Simulation summary

With r2SCAN+rVV10, we obtain for a substitutional Sn impurity at the Ga site (Sn_Ga) (site 2 of 2) in intermetallic VGa3 (space group I4/mmm) (on 1 of 27 sublattice sites) a substitution energy E_sub of 1.26 eV. Calculations on a substitutional Sr impurity at the La site (SrLa) (next to 6 La and 6 Sc) in intermetallic La2Sc (space group R32) (on 1 of 16 sublattice sites) with DFT (PBEsol) yield a substitution energy E_sub of 0.59 eV. With SevenNet-0 (machine-learned potential), we obtain for the (110) facet of barium gold silicide BaAu2Si (space group I4_1/amd) (5.6 Å slab) a γ_surf of 0.51 J m⁻². With DFT (PBEsol), we obtain for Cd2ZnSSe2 (space group P3m1) an average volume per atom of 25.0 Å3/atom. Calculations on Sc2Ga5Al (space group Pbam) with hybrid DFT (HSE06) yield a density of states N(E) averaged over approximately EF ± 0.4 eV of 0.309 states/eV per atom. With r2SCAN+D3(BJ), we obtain for a neutral As vacancy (next to 3 W) in WMoAs2Br2 (space group P3m1) (24-atom cell) a total spin magnetic moment of the cell of 1.001 μ_B and a maximum spin magnetic moment on a single atom of 0.261 μ_B. Calculations on intermetallic Zr13V2Ni12Al3 (space group Pm) (far configuration) with HISS (remark: doubtful: it includes the strain energy of another functional's geometry) yield a pair interaction energy (negative = attractive) of 0.723 eV. Calculations on intermetallic Ti4Mo2CoNi (space group I4/mmm) with DFT (LDA) yield a density of states N(E) averaged over approximately EF ± 0.4 eV of 0.938 states/eV per atom.